Calculated properties

With PBE, we obtain for L12 Fe3Pt a heat of formation of -0.07 eV atom⁻¹.
With LDA, we obtain for a two-dimensional (2D) nanosheet of Al3BN4 a heat of formation of -1.00 eV atom⁻¹.
Calculations on AlTaO4 (aluminum orthotantalate) (space group Cmc2_1) with PBE yield a heat of formation of -2.69 eV atom⁻¹.
Calculations on Zn2NCl (space group R3m) with LDA (remark: doubtful: it includes the strain energy of another functional's geometry) yield a heat of formation of -0.46 eV atom⁻¹.